crystal; case; theory; remark; result
Mn_Co substitutional defect at the coincidence-site interface of B20-type CoSi(001) and Ti-terminated TiN(111); one solute atom per 1.15 nm², matched at 6:15 surface cells, rotated by 0°, TiN strained by 1.5% and -2.4%; r²SCAN; "not checked against measurements; an idealized interface, with no sites tried inside the TiN; r2SCAN probably overstates its magnetism; the host has moments that may be an artifact; the interface was relaxed in a higher electronic state; the conductor would break within itself first"; free-surface segregation energy from a substitutional site in bulk CoSi (negative if bound) (solute on the TiN fracture surface) 1.15 eV
the transition state of the gas-phase ligand exchange IrCl(CO)3 + SiH(CH3)3 → IrH(CO)3 + SiCl(CH3)3; singlet path, step 1 of 2; ωB97X-D3(BJ); -; "Si-Cl distance (bond that the reaction forms) 3.41 Å; Si-Cl Mayer bond order (bond that the reaction forms) 0.00"